| formula | symmetry | method | remark | result |
|---|---|---|---|---|
| Rh5Ga2As | Pbam | r2SCAN | - | per-atom electron population of the occupied Rh(4d) states 8.3; band center ε_4d − EF of occupied Rh states -2.69 eV; per-atom electron population of the occupied Ga(4s) states 1.1; band center ε_4s − EF of occupied Ga states -7.51 eV; per-atom electron population of the occupied Ga(4p) states 2.0; band center ε_4p − EF of occupied Ga states -4.09 eV |
| Ba2CuAu6Ga | R-3m | r2SCAN | - | real relative permittivity (n² − k²) at 633 nm -0.10; Im(ε) at 633 nm 17 |
| Nb2MoSe4S2 | R3m, #160 | r²SCAN+rVV10 | - | net magnetization 0.00 μB/atom |
| Na2Fe2OSe2 | I4/mmm, #139 | r2SCAN | - | main component Vzz of the EFG tensor at O -5.56 ×10²¹ V/m²; (Vxx − Vyy)/Vzz at the O site 0.07; magnitude of e²qQ/h at the O site 3.44 MHz; highest NQR transition frequency for O 1.03 MHz; main component Vzz of the EFG tensor at Se 2.72 ×10²¹ V/m²; (Vxx − Vyy)/Vzz at the Se site 0.01 |
| TiPd2Cu | Pmmn, #59 | r2SCAN | - | mean Ti Bader volume 9.5 Å^3; mean Pd Bader volume 17.3 Å^3; mean Cu Bader volume 12.4 Å^3 |
| Co2MnSe4 | Fd-3m, #227 | r2SCAN | - | electron effective mass mn* (density of states) 1.8 mₑ; conduction band effective density of states Nc at 300 K 6.1e+19 cm⁻³; gap to the next-higher conduction band in the same spin channel 0.08 eV; hole effective mass mp* 4.6 mₑ; DOS effective mass m*_DOS (holes) 19 mₑ; VB effective density of states at 300 K 2.1e+21 cm⁻³ |
| Y6ScTe8 | Fm-3m | r²SCAN+rVV10 | metallic, and in good metals electrons carry most of the heat | Pugh's ductility index (B/G) 1.82; speed of longitudinal sound waves 4.19 km s⁻¹; shear sound velocity 2.36 km s⁻¹; Debye-averaged speed of sound 2.63 km s⁻¹; Debye temperature θD 251 K; κL,min 0.51 W m-1 K-1 |
| YbAlAsO | Pmc2_1, #26 | r²SCAN with spin–orbit coupling | - | r2SCAN band gap with spin-orbit coupling 0.00 eV |